DFT results

AlTiY₂C (space group P4/mmm) was studied in r2SCAN meta-GGA, where its theoretical VBM–CBM gap equals 0.00 eV.
Mo₂Ru₃Nb₄ (space group P3̄m1) was studied in DFT (PBEsol), where its mean atomic volume equals 15.6 Å^3/atom.
Zn₆CdPd₂ (space group P6̄2m) was studied in vdW-DF3-opt2, where its theoretical VBM–CBM gap equals 0.00 eV.
Within r2SCAN meta-GGA, Ga₂Ag₂S₃Te (space group C2) (biaxial ε_∥ = -1.5%, (010) plane) (remark: without LO-TO splitting) is found to have a highest optical phonon frequency at Γ of 351 cm-1.
CoMnZrSi (space group F4̄3m) was studied in optB88-vdW, where its theoretical VBM–CBM gap equals 0.19 eV.
Al₃CuNiPt (space group Amm2) was studied in r2SCAN meta-GGA, where its density of electronic states g(E) within roughly 0.2 eV on either side of the Fermi level equals 0.303 states/eV per atom, its polarization-averaged intraband plasma energy equals 6.616 eV and its ρ × λ (directional average) equals 9.952 10⁻¹⁶ Ω m².
Within evGW0@PBEsol, Be₂HgCd₃Te₆ (space group P3m1) is found to have a theoretical lowest direct bandgap of 1.226 eV.
Ga₅N₂As₃ (space group Imm2) was studied in r2SCAN meta-GGA, where its wavenumber of the lowest-lying optical phonon at the Brillouin zone centre (negative if imaginary) equals 68.49 cm-1.